Calculated properties

PtPd2NiGe2 (space group P-4m2, tetragonal) by HSE (remark: doubtful: it includes the strain energy of another functional's geometry) => formation energy -0.62 eV per atom
HfNb3C2P2 (space group P3m1, trigonal) by r²SCAN+SOC (remark: doubtful: it includes the strain energy of another functional's geometry) => formation energy -1.02 eV per atom
ordered SnSe0.5S1.5 (space group R-3m, rhombohedral) by PET-OMAD-S (machine-learned potential) => formation energy -0.41 eV per atom
Sn2Si2CGe3 (space group Amm2) by HSE => formation energy 0.41 eV per atom
Ti2Nb4N3 (space group Cm) by HSE (remark: doubtful: it includes the strain energy of another functional's geometry) => formation energy -1.20 eV per atom
NaInS2 (space group I-42d) by PET-OMAD-S (machine-learned potential) => formation energy -0.86 eV per atom
WPt2Ni2 (space group C2/m, monoclinic) by r²SCAN => formation energy -0.21 eV per atom
YIn5O9 (space group Cm, monoclinic) by GGA-PBEsol => formation energy -1.90 eV per atom
Ta4Nb2V (space group Cmmm, orthorhombic) by PET-OMAD-S (machine-learned potential) => formation energy 0.09 eV per atom
IrRhZnAl (space group F-43m, cubic) by AM05 => formation energy -0.68 eV per atom
Mo3WC4 (space group Cm) by r²SCAN => formation energy 0.25 eV per atom
Ta2WSiC4 (space group P3m1, trigonal) by MACE-MPA-0 (machine-learned potential) => formation energy 0.06 eV per atom
Rb2SrCdAs2 (space group P-4m2, tetragonal) by LDA => formation energy -0.73 eV per atom
Mg2AuAg (space group P4/mmm, tetragonal) by r²SCAN => formation energy -0.42 eV per atom
NbVW (space group I4mm, tetragonal) by SevenNet-l3i5 (machine-learned potential) => formation energy -0.10 eV per atom
AuCuF6 (space group R-3, rhombohedral) by PET-MAD-S 1.6 (machine-learned potential) => formation energy -1.34 eV per atom
Sc2TiPtN (space group P4/mmm, tetragonal) by PET-OMat-S (machine-learned potential) => formation energy -1.24 eV per atom
Sn2CSi (space group C2) by HSE (remark: doubtful: it includes the strain energy of another functional's geometry) => formation energy 0.56 eV per atom
HfTi2SiO8 (space group Imm2, orthorhombic) by r²SCAN => formation energy -3.30 eV per atom
CaAgSn3 (space group I4mm, tetragonal) by r²SCAN => formation energy -0.20 eV per atom
In5Ga2P7 (space group R3m, rhombohedral) by LDA (remark: doubtful: it includes the strain energy of another functional's geometry) => formation energy -0.23 eV per atom
Cd2Si2P3As (space group C2, monoclinic) by GGA-PBEsol => formation energy -0.17 eV per atom
Fr3At2IBr3Cl3 (space group Cm) by r²SCAN => formation energy -1.35 eV per atom
YPtAu2 (space group P4/mmm, tetragonal) by GGA-PBEsol => formation energy -0.67 eV per atom